[r2SCAN+rVV10] Ge₄SeS₃ [Pm], (1 0 3) slab, Ge-terminated, with a half layer of S, GeSe (out of GeSeS) and Ge beneath and, on the other side, terminated by S (out of GeSeS), with Ge, Ge, a half layer of S and GeSeS beneath: avg. surface energy γ_s = 0.27 J/m², mean tensile surface stress averaged over in-plane directions = 0.3 N/m
[r²SCAN] Fe₆GaSi [P4/mmm], (1 0 0) slab, Fe₃Si-terminated, with Fe₃Ga beneath and, on the other side, Fe₃Ga-terminated, with Fe₃Si beneath: avg. surface energy γ_s = 1.97 J/m², mean tensile surface stress averaged over in-plane directions = 2.0 N/m
[r²SCAN] Hf₃Ni₄Sb₄ [I-42m], (1 0 1) slab, Sb-terminated, with Ni beneath and, on the other side, Ni-terminated, with HfSb and Ni beneath: avg. surface energy γ_s = 1.63 J/m², mean tensile surface stress averaged over in-plane directions = 1.1 N/m
[r²SCAN] Y₃Mg₃RhPtCu [P-6], (11-20) slab, Mg-terminated, with 2 Y beneath and, on the other side, terminated by 2 Mg, with RhPtCu beneath: avg. surface energy γ_s = 1.13 J/m², mean tensile surface stress averaged over in-plane directions = 1.3 N/m